First-principles data

| Formula | Method | Remark | Result |
|---|---|---|---|
| MoP on GaAs(001) | DFT (r2SCAN) | - | interface energy 1.53 J/m2 |
| amorphous SiO2/largely crystalline HfO2 stack with an Lu–Nb oxide layer, 75% Lu and 25% Nb | DFT (r2SCAN) | a learned potential made the glass | Vth shift -0.088 V; thickness increment Δt 2.708 angstrom; energy relative to the crystalline oxide, normalised per cation 0.085 eV |
| CuAu3(111)/Ir(111) | r²SCAN+rVV10 | - | work of separation per unit area 3.42 J/m2; minimum atom–atom distance between film and substrate 2.71 angstrom; ΔΦ (CuAu3 relative to Ir) -0.30 eV |
| I4/mmm Y2BiO2(103) on Pbam Pb3O4(100) | r²SCAN+rVV10 | - | minimum atom–atom distance between film and substrate 2.15 angstrom; interface dipole barrier -1.33 eV |